Computed values

SevenNet-0 (machine-learned potential) predicts that LiBiO3 (space group R-3c) (at 8 GPa) has a volume of 11.8 Å³/atom.
DFT (PBEsol) gives TaNbC2 (space group R-3m, no. 166) (under biaxial strain of +1.2% in the (0001) plane) a volume of 11.2 Å³/atom.